Calculations on the oxygen vacancy (V_O) close to the interface of ZnO(11-20) with amorphous Al2O3 (3.9 Å into the ZnO from interface 2, at a site bonded to 4 Zn) with HISS (remark: one site in one model; shallow levels aren't counted) yield a stable charge state at the VBM of ZnO of 2 e and a stable charge state at the CBM of ZnO of 0.00 e.